[HSE06] SnPb2CGe2 (space group I-4m2, no. 119), +3.6% [001]/[110] shear strain: density of electronic states g(E) within roughly 0.2 eV on either side of the Fermi level = 0.176 states/eV per atom, total energy per atom referenced to zero strain = 3.964 meV/atom, shearing stress (τ) = 1.377 GPa
[LDA] 1T-TiS2, -2% strain applied along the [11-20] axis: density of electronic states g(E) within roughly 0.2 eV on either side of the Fermi level = 0.245 states/eV per atom, average Fermi velocity = 4.057 10⁵ m/s, total energy per atom referenced to zero strain = 3.540 meV/atom, tension-positive uniaxial stress = -3.176 GPa
[N12] Zr2CuGe (space group P4/mmm, no. 123), at the lattice parameters of Ti2CuGe: density of electronic states g(E) within roughly 0.2 eV on either side of the Fermi level = 0.611 states/eV per atom
[r2SCAN] MoP (space group Cmcm, no. 63): density of electronic states g(E) within roughly 0.2 eV on either side of the Fermi level = 0.573 states/eV per atom, average Fermi velocity = 5.323 10⁵ m/s
[BLYP] BaLa2Co (space group R3m): density of electronic states g(E) within roughly 0.2 eV on either side of the Fermi level = 0.943 states/eV per atom, average Fermi velocity = 2.870 10⁵ m/s
[PBEsol] MoAgPt (space group I4mm, no. 107), at the lattice parameters of MoRhPt: density of electronic states g(E) within roughly 0.2 eV on either side of the Fermi level = 0.508 states/eV per atom, average Fermi velocity = 5.665 10⁵ m/s, orientationally averaged unscreened plasma frequency = 5.804 eV, bare in-plane plasma frequency ω_p,ab = 6.292 eV, orientation-averaged ρλ product = 9.363 10⁻¹⁶ Ω m², basal-plane ρλ = 8.071 10⁻¹⁶ Ω m²
[rev-vdW-DF2] ScCu4In (space group F-43m, no. 216): density of electronic states g(E) within roughly 0.2 eV on either side of the Fermi level = 0.112 states/eV per atom
[HISS] Ni3AuSn2 (space group P6/mmm), on the lattice of Ni3InSn2: density of electronic states g(E) within roughly 0.2 eV on either side of the Fermi level = 0.352 states/eV per atom, spin polarization ratio near the Fermi energy = -2.52 %, largest on-site spin moment = 0.074 μB
[PBEsol+SOC] Zr3CuZn2 (space group P4/mmm, no. 123), at the lattice parameters of Ti3CuZn2: density of electronic states g(E) within roughly 0.2 eV on either side of the Fermi level = 0.741 states/eV per atom
[HSE06] LaRh2Li4 (space group I4/mmm, no. 139): density of electronic states g(E) within roughly 0.2 eV on either side of the Fermi level = 0.463 states/eV per atom
[r2SCAN] Rh2Co3Ni (space group C2/m, no. 12), uniaxially strained by +2% along [001], zero transverse strain: density of electronic states g(E) within roughly 0.2 eV on either side of the Fermi level = 0.853 states/eV per atom, spin polarization ratio near the Fermi energy = -59.52 %, largest on-site spin moment = 2.100 μB, total energy per atom referenced to zero strain = 4.261 meV/atom, tension-positive uniaxial stress = 5.623 GPa
[HSE06] Ti2Si (space group P4/nmm): density of electronic states g(E) within roughly 0.2 eV on either side of the Fermi level = 0.709 states/eV per atom
[HSE06] LaScOs (space group P4/nmm, no. 129): density of electronic states g(E) within roughly 0.2 eV on either side of the Fermi level = 0.512 states/eV per atom
[HSE06] TaV2Mn (space group Immm, no. 71): density of electronic states g(E) within roughly 0.2 eV on either side of the Fermi level = 0.442 states/eV per atom, average Fermi velocity = 5.617 10⁵ m/s, G_Hill = 102.7 GPa, polycrystalline Young's modulus (Hill) = 268.1 GPa, Voigt-Reuss-Hill Poisson ratio ν_VRH = 0.306, polycrystalline longitudinal elastic wave velocity v_l = 5.968 km s⁻¹
[LDA] TiFeCoSi (space group F-43m), -0.75% biaxial strain in the (001) plane: density of electronic states g(E) within roughly 0.2 eV on either side of the Fermi level = 0.694 states/eV per atom, average Fermi velocity = 1.837 10⁵ m/s
[BEEF-vdW] Pb2BiNbO6 (space group P4/mmm, no. 123): density of electronic states g(E) within roughly 0.2 eV on either side of the Fermi level = 0.173 states/eV per atom
[WC] Pt3In (space group P63/mmc, no. 194): density of electronic states g(E) within roughly 0.2 eV on either side of the Fermi level = 0.849 states/eV per atom
[MS2] Ti3Ni3GeSi2 (space group P-62m): density of electronic states g(E) within roughly 0.2 eV on either side of the Fermi level = 0.561 states/eV per atom
[rVV10] W2NbS3Se3 (space group Cm, no. 8): density of electronic states g(E) within roughly 0.2 eV on either side of the Fermi level = 0.354 states/eV per atom
[BEEF-vdW] Hf2C (space group P-3m1, no. 164): density of electronic states g(E) within roughly 0.2 eV on either side of the Fermi level = 0.692 states/eV per atom, average Fermi velocity = 3.324 10⁵ m/s
[SG4] Ti3Co2Ni3 (space group P-62m, no. 189): density of electronic states g(E) within roughly 0.2 eV on either side of the Fermi level = 0.868 states/eV per atom
[HSE06] Ga2Al3PBi4 (space group R3m, no. 160), at the lattice parameters of Ga2Al3PSb4: density of electronic states g(E) within roughly 0.2 eV on either side of the Fermi level = 0.021 states/eV per atom
[PBEsol] Zr2CoIr3In2 (space group C222, no. 21), biaxial ε_∥ = +2%, (010) plane: density of electronic states g(E) within roughly 0.2 eV on either side of the Fermi level = 0.403 states/eV per atom, total energy per atom referenced to zero strain = 9.221 meV/atom, average of the two in-plane principal stresses (tension taken as positive) = 3.960 GPa
[r2SCAN] C54 TiGe2 (space group Fddd), +1% biaxial strain in the (100) plane: density of electronic states g(E) within roughly 0.2 eV on either side of the Fermi level = 0.350 states/eV per atom, total energy per atom referenced to zero strain = 3.055 meV/atom, average of the two in-plane principal stresses (tension taken as positive) = 2.874 GPa
[LDA] PdAg2 (space group P-3m1, no. 164), at the lattice parameters of PdZn2: density of electronic states g(E) within roughly 0.2 eV on either side of the Fermi level = 0.319 states/eV per atom, average Fermi velocity = 8.985 10⁵ m/s
[HSE06] Ta2Zr3 (space group Fmmm): density of electronic states g(E) within roughly 0.2 eV on either side of the Fermi level = 1.240 states/eV per atom
[r2SCAN+SOC] Sc2N (space group R-3m, no. 166): density of electronic states g(E) within roughly 0.2 eV on either side of the Fermi level = 0.668 states/eV per atom, average Fermi velocity = 2.992 10⁵ m/s
[LAK] Ta2GaC (space group R-3m, no. 166): density of electronic states g(E) within roughly 0.2 eV on either side of the Fermi level = 0.500 states/eV per atom, average Fermi velocity = 4.973 10⁵ m/s, ΔE relative to R3m = 120.8 meV/atom
[HSE12s] VTi2SiC4 (space group P3m1, no. 156), uniaxially strained by -1.5% along [11-20], zero transverse strain: density of electronic states g(E) within roughly 0.2 eV on either side of the Fermi level = 0.196 states/eV per atom, total energy per atom referenced to zero strain = 2.969 meV/atom, tension-positive uniaxial stress = -5.460 GPa
[r2SCAN] PbTe3 (space group P4/mmm) (remark: doubtful: the k-mesh, or the interpolation on it, may be too coarse): density of electronic states g(E) within roughly 0.2 eV on either side of the Fermi level = 0.401 states/eV per atom, average Fermi velocity = 11.33 10⁵ m/s
[PBEsol] MgZr3Cu2NiAl2 (space group Amm2, no. 38): density of electronic states g(E) within roughly 0.2 eV on either side of the Fermi level = 0.694 states/eV per atom, G_Hill = 57.41 GPa, polycrystalline Young's modulus (Hill) = 148.9 GPa, Voigt-Reuss-Hill Poisson ratio ν_VRH = 0.297, polycrystalline longitudinal elastic wave velocity v_l = 5.744 km s⁻¹, S-wave velocity of the polycrystalline material = 3.087 km s⁻¹
[TASK] CdRuPdIn (space group F-43m, no. 216), at the lattice parameters of MgRuPdIn: density of electronic states g(E) within roughly 0.2 eV on either side of the Fermi level = 0.383 states/eV per atom, average Fermi velocity = 5.693 10⁵ m/s